DFT results

Q: What does r²SCAN+rVV10 with HSE06 band edges give for I-4 Ti3Ge(110) on P2/c ScNbO4(010) (remark: this method failed a lab check: a barrier's change between two metals on one substrate)?
A: The n-type Schottky barrier height is 0.81 eV and the p-type Schottky barrier height is 4.33 eV.

Task: estimate the r²SCAN+rVV10 with HSE06 band edges result for Pm-3m ErMg(100) on Fm-3m MgO(100) (remark: this method failed a lab check: a barrier's change between two metals on one substrate; 4f levels left out).
Answer: n-type Schottky barrier height 1.59 eV and p-type Schottky barrier height 5.11 eV

Q: What does r²SCAN+rVV10 with dielectric-dependent hybrid r²SCAN band edges give for cubic CuI (110) deposited on cubic CdS (110) (remark: not checked against measurements)?
A: The valence band offset (CuI relative to CdS) is 1.33 eV and the conduction band offset (CuI relative to CdS) is 1.66 eV.

Q: What does r²SCAN+rVV10 give for Ir(001) on CeO2(110) (fluorite structure)?
A: The interfacial separation is 1.58 angstrom.